Q: What does DFT (PBEsol) give for Mo3NbV(110) (space group #63) (8.5 Å thick layer)?
A: The DOS within ~0.2 eV of EF is 0.793 states/eV per atom.

Task: estimate the DFT (PBEsol) result for the (100) surface of CoPtCu (space group I4mm) (4.0 Å film).
Answer: DOS within ~0.2 eV of EF 1.197 states/eV per atom, spin polarization around the Fermi energy -56.11 % and maximum spin magnetic moment on a single atom 1.947 Bohr magnetons

Q: What does HSE03 give for MgPb2S2Se(11-20) (space group #156) (10.1 Å thick layer)?
A: The CBM depth below vacuum is 3.53 eV.

Q: What does r2SCAN meta-GGA give for the point defect Cd(Hg) in Cu2HgSSnTe3 (space group #8) (substituted fraction x = 1/4)?
A: The substitutional energy is -0.76 eV.

Task: estimate the HSE06 hybrid DFT result for Cl2H3Rb5(100) (space group #12) (18.7 Å thick layer).
Answer: theoretical minimum vertical band gap 3.046 eV

Task: estimate the r2SCAN meta-GGA result for the neutral point defect O(i) in C2LaLiO6 (space group #15) (cell size N_atoms = 40).
Answer: greatest distance moved by any host atom 0.835 Å

Task: estimate the DFT (PBEsol) result for Cd4HfSn3O12 (space group P-1).
Answer: formation energy -1.79 eV atom⁻¹

Task: estimate the r2SCAN meta-GGA result for AlBaGa3(100) (space group #107) (6.8 Å thick layer).
Answer: surface energy 0.79 J/m^2